DFT results

DFT-r2SCAN gives ScHf2N3 in P63mc a D_calc of 10.69 g/cm3, an E_hull (compound itself excluded from the hull) of 2 meV atom⁻¹, a cohesive energy Ec of 7.27 eV per atom and a DOS at the Fermi level of 0.14 per eV per atom.
DFT-r2SCAN gives Cu2BeSnTe4 in I-4 a D_calc of 5.87 g/cm3, an E_hull (compound itself excluded from the hull) of 14 meV atom⁻¹ and a cohesive energy Ec of 3.23 eV per atom.
DFT-r2SCAN gives SrCu9Ge4 in I4/mcm a D_calc of 7.87 g/cm3, an E_hull (compound itself excluded from the hull) of -24 meV atom⁻¹, a cohesive energy Ec of 3.91 eV per atom and a DOS at the Fermi level of 0.18 per eV per atom.
DFT-r2SCAN gives KYP2O7 in C2/c a D_calc of 3.11 g/cm3 and a cohesive energy Ec of 5.78 eV per atom.
DFT-r2SCAN gives Mg2Pd5Cu in Pbam a D_calc of 9.06 g/cm3, an E_hull (compound itself excluded from the hull) of 14 meV atom⁻¹, a cohesive energy Ec of 3.94 eV per atom and a DOS at the Fermi level of 0.46 per eV per atom.
DFT-r2SCAN gives neodymium dihydroxychloride (Nd(OH)2Cl) in P21/m a D_calc of 4.65 g/cm3 and an E_hull (compound itself excluded from the hull) of -56 meV atom⁻¹.
DFT-r2SCAN predicts that potassium bismuth double tungstate (KBiW2O8) in C2/c has a D_calc of 7.46 g/cm3, an E_hull (compound itself excluded from the hull) of -13 meV atom⁻¹ and a cohesive energy Ec of 5.67 eV per atom. As measured, it has a density of 7.51 g/cm³ (single crystal, calculated from the unit cell, X-ray density).
r2SCAN+rVV10 gives AlB2-type NbB2 in P6/mmm a D_calc of 6.89 g/cm3, an E_hull (compound itself excluded from the hull) of -3 meV atom⁻¹, a cohesive energy Ec of 7.23 eV per atom and a DOS at the Fermi level of 0.33 per eV per atom. As measured, it has a density of 6.98 g/cm³ (hexagonal) and a cohesive energy of 480.3 kcal/mol (derived from the formation enthalpy).